First-principles data

Al/Ta co-doped tetragonal ZrO2 (P42/nmc) with 6.25% Al and 6.25% Ta on the cation sites, lattice-matched to the polar phase's (001) plane under +2% biaxial strain, own minimum-energy orientation, cation disorder from a single Zr28Al2Ta2O64 SQS by DFT (LDA) (remark: the same calculation in r2SCAN+rVV10 missed its lab check; the tetragonal cell is distorted, and is tetragonal only on average) -> relative phase energy with the monoclinic film taken as zero 69.0 meV per formula unit